First-principles data

rev-vdW-DF2 gives L12 Fe3Ni (remark: doubtful: it includes the strain energy of another functional's geometry) a mixing enthalpy (reference states: Fe and Ni, both in space group Fm-3m) of -1.516 meV per atom.
PET-OMat-S (machine-learned potential) predicts that L10 FeNi (No. 123) (remark: doubtful: the cell and its end members may not have kept one structure) has a mixing enthalpy (reference states: Fe and Ni, both in space group Fm-3m) of -111.3 meV per atom.
MACE-MPA-0 (machine-learned potential) gives L12 FeNi3 (remark: doubtful: the cell and its end members may not have kept one structure) a mixing enthalpy (reference states: Fe and Ni, both in space group Fm-3m) of -119.5 meV per atom.